First-principles data

Task: estimate the DFT (PBEsol) result for tetragonal RbLi₂CuSe₂ (space group No. 107).
Answer: volume 24.2 Å³ per atom

Task: estimate the r2SCAN meta-GGA result for monoclinic Ti₄PAsBiSb (space group No. 10) (-1.5% (001) biaxial strain).
Answer: volume 18.9 Å³ per atom

Q: What does DFT (PBEsol) give for NaLi2TaSSe3 (space group Cm)?
A: The volume is 33.4 Å³ per atom.

Q: What does r2SCAN+D3(BJ)-ATM give for trigonal BaZrP₂O₈ (space group No. 164)?
A: The volume is 15.0 Å³ per atom.

Q: What does HSE06 hybrid DFT give for orthorhombic Be₄S₃O (space group No. 38)?
A: The volume is 12.7 Å³ per atom.

Task: estimate the r2SCAN+SOC result for tetragonal BeMgZn₂Te₄ (space group No. 111).
Answer: volume 28.3 Å³ per atom

Task: estimate the HSE06 hybrid DFT result for monoclinic Al₂P (space group No. 12).
Answer: volume 16.8 Å³ per atom

Task: estimate the SevenNet-0 (machine-learned potential) result for trigonal SrMgAu₂Si₂ (space group No. 164).
Answer: volume 21.0 Å³ per atom

Q: What does DFT-LDA give for orthorhombic PtPd₃ (space group No. 25)?
A: The volume is 14.4 Å³ per atom.

Q: What does HISS give for BeCd3S2Se2 (space group R3m)?
A: The volume is 19.4 Å³ per atom.

Task: estimate the HSE03+SOC result for In2Al2PSbAs2 (space group Pm).
Answer: volume 26.4 Å³ per atom

Task: estimate the SevenNet-0 (machine-learned potential) result for rhombohedral MgY₂HfO₆ (space group No. 146).
Answer: volume 13.1 Å³ per atom